First-principles data

1. Ba5SrMg2Si4O16 in P2/c: PBE0 magnetic moment 0.00 Bohr magnetons per atom
2. sulvanite-type Cu3TaS4 in P-43m, Ni on Cu's site: r2SCAN, against HSE06's band edges donor level below the CBM 2.40 eV, EA − EV of the dopant 1.71 eV, trap depth of the deepest defect level, relative to the nearest band edge 1.21 eV
3. Sc₂SbSe in P6₃/mmc, #194: r2SCAN meta-GGA modulus of elasticity in shear 49 GPa, elastic modulus (E) 122 GPa
4. Zn7CoSe8 in F-43m: r2SCAN meta-GGA magnetic moment 0.00 Bohr magnetons per atom
5. half-Heusler YPdSb, (1 0 0) face: r2SCAN+rVV10 surface formation energy 1.31 J/m^2
6. MgRe₂N₄ in P3̄m1, #164, (0001) face: r2SCAN meta-GGA work function Φ 7.29 eV
7. TlScW2O8 in C2/c: HSE06 hybrid DFT calculated min. direct gap 3.54 eV, calculated energy gap including spin-orbit interaction 3.41 eV
8. Au in Cmmm, #65: r2SCAN+rVV10 density 17.48 g cm⁻³, energy relative to competing phases 81 meV atom⁻¹, atomisation energy per atom 3.73 eV atom⁻¹, density of states at the Fermi level 0.28 per eV per atom; vs expt.: Au (Fm-3m): density = 19.3 g/cm³ (pure), cohesive energy = 3.82 eV per atom (heat of atomization)
9. HgSnAs₂ in I4̄2d, #122: r2SCAN+rVV10 magnetic moment 0.00 Bohr magnetons per atom
10. V2W8Mo2O35 in P-1: DD-RSH-CAM with spin-orbit coupling calculated energy band gap 3.39 eV
11. Ta₃Re₃N in Fd3̄m, #227: r2SCAN meta-GGA density 17.93 g cm⁻³, energy relative to competing phases 188 meV atom⁻¹, atomisation energy per atom 7.82 eV atom⁻¹, density of states at the Fermi level 0.93 per eV per atom
12. MnRh₂Ga₂Al₂ in R3̄m, #166, (0001) face: r2SCAN meta-GGA (remark: on (0001), next to Ga and Rh) r²SCAN barrier height Eb for dissociative chemisorption of gaseous H₂ 0.53 eV, dissociative chemisorption energy of H₂ with fragments on neighbouring sites at the r²SCAN level -0.39 eV, r2SCAN TS energy for H₂ dissociation relative to the gas-phase molecule and clean surface 0.53 eV
13. AcCuAs2 in I4/mmm, (112) surface: r2SCAN+rVV10 work function Φ 3.61 eV
14. La2NiSi in P21/m: r2SCAN meta-GGA atomic volume 24.2 Å³/atom
15. hexagonal La₂O₂S: HSE06 hybrid DFT calculated energy band gap 4.10 eV
16. AcCoSi in P2₁3, #198: r2SCAN meta-GGA E_f -0.51 eV atom⁻¹